[ωB97M-V/SMD//B3LYP-D4] aqueous-phase rupture of the Si-H bond of Si(OSiH3)2(SiH3)-H (Si native oxide cluster) by HF2⁻ accompanied by NH4⁺, microsolvated by 3 additional H2O, c(preassociated etchant) = 1 mol/L, associative path (remark: this method missed its lab check): ΔG of the reactant complex vs. separated reactants (25 °C) = 33.8 kJ/mol, Gibbs free energy of the first transition state (Si-F bond formation) relative to the separated reactants at 25 °C = 50.1 kJ/mol, G_rel of the intermediate (adduct, 25 °C, separated reactants as reference) = 35.4 kJ/mol, relative Gibbs energy of TS2 (Si-H cleavage and H transfer, 25 °C, separated reactants = 0) = 62.3 kJ/mol, ΔG of the product complex vs. separated reactants (25 °C) = -93.7 kJ/mol
[ωB97M-V/C-PCM//B3LYP-D4] wet chemical oxidation of the Al-Sb bond in AlSb (cluster model AlCl2(H2O)-SbH2) by aqueous Br2, 3 additional explicit water molecules, 1 M etchant, single-step oxidation (remark: this method missed its lab check; includes the metal's uptake of water; the metal may hold too few waters): ΔG of the reactant complex vs. separated reactants (25 °C) = -8.2 kJ/mol, ΔG of the product complex vs. separated reactants (25 °C) = -349.4 kJ/mol
[LC-ωPBE-D3(BJ)/SMD//B3LYP-D4] the aqueous cleavage of the Ge-Ge bond of GeH2(GeH3)-GeH3 (a cluster model of germanium) by F⁻, no further explicit waters, etchant at 1 mol/L, direct path with no adduct (remark: this method missed its lab check; with so few waters the separated reactants lie too high, so the etchant seems too reactive): ΔG of the reactant complex vs. separated reactants (25 °C) = 18.0 kJ/mol, ΔG of the product complex vs. separated reactants (25 °C) = 81.3 kJ/mol
[PBE0-D3(BJ)/SMD//B3LYP-D4] aqueous oxidation of the Si-Si bond of SiF3-SiH2CH3 (a cluster model of carbon-doped silicon) by H2O2, microsolvated by 3 additional H2O, c(etchant) = 1 mol/L, oxidation in multiple steps (remark: this method missed its lab check): ΔG of the reactant complex vs. separated reactants (25 °C) = 31.7 kJ/mol, G_rel of the intermediate (adduct, 25 °C, separated reactants as reference) = 36.5 kJ/mol, Gibbs free energy of TS2 (Si–O formation, Si–Si and O–O cleavage, H transfer) relative to the separated reactants at 25 °C = 57.5 kJ/mol, ΔG of the product complex vs. separated reactants (25 °C) = -511.7 kJ/mol
[ωB97M-V/C-PCM//B3LYP-D4] NH2O⁻-induced splitting of SiH3-GeH3 (SiGe model cluster) at its Si–Ge bond under aqueous conditions, 3 additional explicit water molecules, 1 M etchant, associative mechanism (remark: this method missed its lab check): ΔG of the reactant complex vs. separated reactants (25 °C) = 38.2 kJ/mol, Gibbs free energy of the first transition state (Si-O bond formation) relative to the separated reactants at 25 °C = 38.2 kJ/mol, ΔG(INT1, adduct) at 25 °C relative to separated reactants = -5.8 kJ/mol, second-intermediate free energy referenced to the free reactants (bond broken, entering group bonded to the centre, 25 °C) = -5.5 kJ/mol, ΔG(TS3, H transfer) vs. separated reactants at 25 °C = 37.6 kJ/mol, ΔG of the product complex vs. separated reactants (25 °C) = -66.8 kJ/mol
[r²SCAN-D4/SMD//B3LYP-D4] HF2⁻-induced splitting of WO2(OH)-OWO2OH (WO3 model cluster) at its W–O bond under aqueous conditions, 6 extra explicit H2O, [etchant] = 1 M, incoming ligand coordinates to the metal first (remark: this method missed its lab check; includes the metal's uptake of water; the metal may hold too few waters; forms with a further bridge, which can be much lower, were left out): ΔG of the reactant complex vs. separated reactants (25 °C) = -77.1 kJ/mol, ΔG_TS1 referenced to the separate reactants (W–F bond making and H transfer, T = 25 °C) = -60.1 kJ/mol, Gibbs energy change at 25 °C from the separated reactants to the first intermediate (bond uncleaved, metal bearing a new group other than water) = -93.1 kJ/mol, free energy of the W–F bond-forming/H-transfer transition state TS2 at 25 °C relative to the reactants at infinite separation = -73.9 kJ/mol, relative free energy of the bond-intact second intermediate bearing a new non-aqua ligand on the metal (25 °C, sum of isolated reactants set to zero) = -110.0 kJ/mol, Gibbs free energy of TS3 (W-O bond cleavage) relative to the separated reactants at 25 °C = -56.1 kJ/mol
[r²SCAN-D4/SMD//B3LYP-D4] Ga–O bond cleavage in GaCl2(H2O)-OGa(OH)2(H2O) (a cluster model of Ga2O3) by H3PO4 in aqueous solution, 3 extra explicit H2O, [etchant] = 1 M, incoming ligand coordinates to the metal first (remark: this method missed its lab check; includes the metal's uptake of water; the metal may hold too few waters; forms with a further bridge, which can be much lower, were left out): ΔG of the reactant complex vs. separated reactants (25 °C) = -25.1 kJ/mol, Gibbs free energy of the first transition state (Ga-O bond formation) relative to the separated reactants at 25 °C = -9.8 kJ/mol, ΔG_TS2 relative to the free reactants (Ga-O breaking, T = 25 °C) = -5.2 kJ/mol, ΔG of the product complex vs. separated reactants (25 °C) = -39.2 kJ/mol
[PBE0-D3(BJ)/SMD//B3LYP-D4] HF attack on the germanium model cluster Ge(OH)2F-GeH3 with Ge–Ge bond rupture in aqueous solution, 3 additional explicit water molecules, 1 M etchant, associative mechanism (remark: this method missed its lab check): ΔG of the reactant complex vs. separated reactants (25 °C) = 16.9 kJ/mol, Gibbs energy change at 25 °C on going from the separated reactants to transition state 1 (Ge-F formation accompanied by 2 H transfers) = 53.2 kJ/mol, ΔG(INT1, adduct) at 25 °C relative to separated reactants = 22.2 kJ/mol, Gibbs free energy of TS2 (Ge–Ge cleavage and H transfer) relative to the separated reactants at 25 °C = 170.7 kJ/mol, second-intermediate free energy referenced to the free reactants (bond broken, entering group bonded to the centre, 25 °C) = 160.7 kJ/mol, ΔG of the product complex vs. separated reactants (25 °C) = 33.8 kJ/mol